BLYP gives ordered Hf0.5Zr0.5O2 (space group P-4m2, No. 115) a volume of 11.9 Å³ per atom. r2SCAN gives ScAl2GaO6 (space group R3, No. 146) a lattice constant a of 4.953 Å, a lattice constant c of 13.52 Å, a density of 4.591 g/cm³, a mean distance to the nearest neighbour of 1.898 Å, a shortest distance from Al to its first shell of neighbours of 1.858 Å and a longest distance from Al to its first shell of neighbours of 1.983 Å. CHGNet 0.3.0 (machine-learned potential) gives a nanosheet of ordered GeS0.5Se0.5 (+0.5% in-plane uniaxial strain perpendicular to the shortest lattice vector) (remark: doubtful: it relaxed to a cell whose proportions differ from the given one's by over 8%) a lowest optical phonon at the zone centre (negative if imaginary) of 63.21 cm⁻¹. LDA gives In3Ga2Sb4As (space group R3m, No. 160) an energy of formation of -0.09 eV per atom. PBEsol predicts that Ba2Mn3As2O2 (space group I4/mmm) (remark: not the ground state; doubtful) has a density of states within about 0.2 eV of the Fermi level of 0.573 states/eV per atom. PBE gives cubic barium tin oxide a lattice constant a of 4.185 Å, a density of 6.888 g/cm³, a mean distance to the nearest neighbour of 2.266 Å, a shortest distance from Sn to its first shell of neighbours of 2.092 Å and a longest distance from Sn to its first shell of neighbours of 2.092 Å. As measured, it has a = 4.101 Å (cubic perovskite, powder, X-ray diffraction) and a density of 7.23 g/cm³ (cubic, calculated from lattice constant). PBE predicts that As8Se9 (space group R-3m, No. 166) (using the As8Te9 cell parameters) has a calculated band gap of 0.00 eV. SevenNet-l3i5 (machine-learned potential) gives rock salt barium sulphide (under biaxial strain of +1% in the (001) plane) an energy relative to the unstrained cell of 1.785 meV/atom and a mean in-plane stress, positive in tension of 0.825 GPa. MS2 gives Mg3CdZn2S6 (space group P3m1, No. 156) (using the Mg3CdZn2Se6 cell parameters) a calculated band gap of 1.90 eV. GW (G0W0 from PBEsol) predicts that 2H delafossite silver aluminum oxide (under biaxial strain of +3% in the (0001) plane) has a calculated smallest direct gap of 4.140 eV. PBE+U gives Li2FeHfF8 (space group I-4, No. 82) a net moment of 0.33 μB per atom. PBE gives Ni3Ru (space group R-3m) a longitudinal speed of sound in a polycrystal of 6.060 km/s, a transverse speed of sound in a polycrystal of 3.277 km/s and an elastic Debye temperature of 478.2 K. PBE predicts that Ag6AlBi (space group Pmm2, No. 25) has a calculated band gap of 0.00 eV. MACE-MPA-0+D3(BJ) (machine-learned potential) predicts that alpha-beryllium diiodide (under uniaxial strain of +0.8% in the [001] direction) has an energy relative to the unstrained cell of 0.217 meV/atom and a uniaxial stress, positive in tension of 0.255 GPa. rVV10 gives YAl2B3N6 (space group P-6m2) a density of states within about 0.4 eV of the Fermi level of 0.185 states/eV per atom. LDA predicts that PbGeP2 (space group P3m1, No. 156) (remark: doubtful: the gap is so narrow that the bands may be crossed or inverted) has a calculated band gap of 0.04 eV.